Computed values

a mean-field microkinetic model on RPBE//rev-vdW-DF2 (worse than guessing on published processes) gives thermal ALD of CoSi2 on Co/Si-terminated CoSi2(110) from Co(iPr-amd)2, then SiH2Cl2 (doses: 10 Pa for 2 s then 100 Pa for 10 s, with 5 s purges, iPr-amd: N,N'-diisopropylacetamidinate) (remark: this model missed its lab check; the precursor already loosens a ligand as it lands; the model has no sink for the precursor's carbon, so any that stays limits growth; some by-products' volatility is assumed; the precursor may be bound too weakly, as this method favours another spin; no growth of CoSi2; that may be false, as this functional puts deposition too far uphill) a net areal density of Co atoms added per cycle at 400 °C of 0.00 atoms/nm² and a net areal density of Si atoms added per cycle at 400 °C of 0.00 atoms/nm².
B3LYP-D4/C-PCM predicts that the second intermediate in the aqueous cleavage of the Si-O bond of Si-OH at a corner of the cage Si4O6, whose other corners bear H (a cluster model of SiO2) by acid hydrolysis with H3O⁺ (3 further explicit waters, etchant at 1 mol/L, associative path; at this point: adduct) has a Si–O(leaving group) distance of 1.887 Å.
DD-RSH-CAM gives Pt incorporated on the Sc sublattice (Pt_Sc) in scandium aluminum nitride ScAl7N8 (Cm) (an ordered alloy) a zero-phonon transition energy for hole capture by the q = -1 defect of 3.57 eV, a lattice relaxation energy for hole capture by the -1 charge state of 0.80 eV, a ⟨ħω⟩ (h⁺ capture, initial q = -1) of 63 meV, a HR factor S, lower limit (h⁺ capture, charge state -1) of 12.7, a classical hole capture barrier from the configuration coordinate diagram (initial charge -1) of 2.40 eV and a peak emission energy Eem for hole capture at charge -1 (if radiative) of 2.77 eV.
HSE predicts that Se incorporated on the O sublattice (Se_O) in beta-gallia (on the O site with 3 Ga neighbours at a mean 1.91 Å, net spin 1 μB at charge +1 and 0 μB at charge 0) (remark: one charge is never the lowest (negative U); the host also self-traps holes; from an extrapolated curve; such barriers missed their lab check, and real ones can be far lower) has a hole capture barrier Eb (classical, CCD, initial charge state q = 0) of 0.09 eV.
harmonic transition-state theory on r²SCAN+rVV10//rev-vdW-DF2 gives the reaction Pt(CH3)2(cod)* → Pt(cyclo[CH2CH2CHCHCH2CHCHCH])(CH3)2* + H* on Pt(111) (cod: 1,5-cyclooctadiene) (remark: the same calculation in rev-vdW-DF2 missed its lab check on barriers; an adsorbate's ring lies on the surface, and has nearly left its metal; it probably has a faster way to split) a log10 of the reverse reaction rate per site in s⁻¹ at unit coverages and 300 °C of 3.0.
r²SCAN on r²SCAN+rVV10 geometries gives a free-standing rutile (P42/mnm) SnO2(110) slab with 6 cation layers (2×1 cell, bare, doped with 1 Zn for Sn and 1 O vacancy per 43 Å² cell, dopants in the outermost cation layer) (remark: not checked against measurements) a solution energy (taking up wurtzite ZnO and giving off rutile SnO2) of 0.395 eV per Zn and a vacuum-level step change ΔΔE_vac (doped minus undoped, dopant side minus opposite side) of -0.70 eV.
HSE06 ΔSCF on r²SCAN geometries gives a Zn atom (neighbours O at 1.91, 1.98, 2.00 and 2.10 Å; nearest metal In at 3.00 Å) in a-InGaZnO (In:Ga:Zn = 10:1:1) (defect-free, quenched sample 7) (remark: not checked against measurements; a learned potential made the glass) a zinc 2p core-level binding energy minus its mean value in the film without defects of 0.04 eV.
LAK with a full core hole on r²SCAN geometries gives an O atom (neighbours Ga at 1.91 Å (which has 4 O), Ga at 1.94 Å (5 O), Ga at 2.02 Å (4 O), Zn at 2.35 Å (4 O)) in amorphous gallium-zinc oxide (1:2 Ga:Zn) (defect-free, quenched sample 7, rearranged to a lower form, 1 eV broadening, energy scale calibrated to ZnO's measured peak) (remark: not checked against measurements; a learned potential made the glass) an O K-edge XANES peak height (absolute cross section, peak 1 of 2) of 1.19 Mb and an O K-edge XAS peak cross-section (peak 2 of 2) of 0.97 Mb.
r²SCAN predicts that Ca incorporated on the Ga sublattice (Ca_Ga) in gallium aluminum nitride GaAl7N8 (Cm) (an ordered alloy) has a number of unpaired electrons per defect of charge 0 of 1 and a number of unpaired electrons per defect of charge -1 of 0.0.
r²SCAN molecular dynamics gives the recoil ejection of HfF from the surface of fluorinated monoclinic HfO2(-111) at a coverage of 18.3 F nm⁻² (kick along the outward normal to the group HfF as a whole with ligands that it shared with its neighbours, which has 3 Hf-O, 3 Hf-F and 1 F-Hf bonds to the surface and whose Hf lies 2.23 Å below the highest atom, 1.31 nm² cell at 0 K, one trajectory after a recoil of 22.28 eV, the departing fragment being the kicked atoms with any ligands that hung on them, less any that have broken away) a rise of the departing fragment at 103.39 fs of 3.53 Å, a rise of the departing fragment at 127.19 fs of 4.03 Å, a rise of the departing fragment at 151.1 fs of 4.51 Å, a rise of the departing fragment at 179.19 fs of 5.04 Å, a rise of the departing fragment at 206.18 fs of 5.53 Å and a rise of the departing fragment at 233.1 fs of 6.01 Å.
r²SCAN on r²SCAN+rVV10 geometries predicts that the reaction Hf-O + NH3 → Hf-NH2 + H-O of one molecule with one Hf-O bond in HfAl2O5 (amorphous) (at one 3.89 Å bond picked for a low transition state, with the attacked Hf bonded to 6 O, and the leaving O to 1 Al and 2 Hf at angles of 64°, 67° and 134° to the bond) (remark: the same calculation in r2SCAN+rVV10 missed its lab check on reaction energies; a learned potential made the glass; other bonds change too; the search is unsure in glasses with a metal; the attacked bond doesn't fully break; counted from a lower form of the glass) has an E(product) − E(empty glass) − E(free molecule) of -0.10 eV.
rev-vdW-DF2 gives TaBr5 on Si-terminated TaSi2(10-12) with 11.8 preadsorbed Si atoms per nm² (1.53 nm² cell) (remark: this method missed its lab check on clean surfaces) an Ead (negative = bound) of -1.53 eV.